Computed values

Compound & System & Method & Remark & Removal energy of the most easily removed site found, with surface species providing any ligands [eV] \\
\hline
initially bare Si(100), with buckled dimers (p(2×2)), after adsorbing 6.8 HCl per nm² & removal of one surface atom as SiCl4(g), 1.18 nm² cell & rev-vdW-DF2//r2SCAN+rVV10 & not checked against measurements; a rebuilt layer, which a real surface needn't reach; an upper bound & 2.78 \\